{"formula": "Mo₂Ir₃Co₃", "sg": "Pm", "case": "neutral iridium-on-cobalt antisite (site 1 of 3), periodic cell with 32 atoms", "xc": "GGA-PBEsol", "density of states within about 0.4 eV of the Fermi energy [states/eV per atom]": 0.816, "electron spin polarization in an energy window around E_F [%]": 2.77, "net spin magnetization integrated over the cell [Bohr magnetons]": 3.418, "largest single-site spin moment (m_max) [Bohr magnetons]": 0.667}
{"formula": "cobalt distannide (CoSn₂)", "sg": "I4/mcm", "case": "nickel atom occupying a cobalt lattice site, 1-in-8 replacement", "xc": "r²SCAN", "density of states within about 0.4 eV of the Fermi energy [states/eV per atom]": 0.472}
{"formula": "Nb₄B₂SnAs", "sg": "P6̄m2", "case": "tantalum atom occupying a niobium lattice site (site 1 of 2), 1-in-16 replacement", "xc": "HSEsol", "density of states within about 0.4 eV of the Fermi energy [states/eV per atom]": 0.275}
{"formula": "ordered Hf₀.₅Ti₀.₅NbO₄", "sg": "Cmm2", "xc": "GGA-PBEsol", "density of states within about 0.4 eV of the Fermi energy [states/eV per atom]": 0.533, "electron spin polarization in an energy window around E_F [%]": 29.68, "Hill-averaged shear modulus G_H [GPa]": 87.63, "modulus of elasticity (Hill average) [GPa]": 232.0, "largest single-site spin moment (m_max) [Bohr magnetons]": 0.392, "isotropic Poisson ratio (VRH)": 0.324}
{"formula": "TiVO₄", "sg": "C222₁", "xc": "r2SCAN+D3(BJ)", "density of states within about 0.4 eV of the Fermi energy [states/eV per atom]": 0.207, "electron spin polarization in an energy window around E_F [%]": 99.47, "largest single-site spin moment (m_max) [Bohr magnetons]": 0.878}
{"formula": "CGeSi₃", "sg": "Imm2", "xc": "DFT-LDA", "density of states within about 0.4 eV of the Fermi energy [states/eV per atom]": 0.072}
{"formula": "ZrCr6Ge6", "sg": "P6/mmm", "xc": "r2SCAN+rVV10", "density of states within about 0.4 eV of the Fermi energy [states/eV per atom]": 0.719}
{"formula": "NaCl-type lanthanum monosulphide", "xc": "DFT-LDA", "density of states within about 0.4 eV of the Fermi energy [states/eV per atom]": 0.536}